DFT results

r2SCAN+rVV10 predicts that the (001) face of C16H12N2ClF (P-1) has an ionization potential of 5.36 eV.